Calculated properties

formula; symmetry; method; remark; E_mix (ref. Pb3S2Te and Pb3Se2Te, both Immm) [meV/atom]
Pb3SeSTe; C2/c; DFT-LDA; doubtful: it includes the strain energy of another functional's geometry; 2.214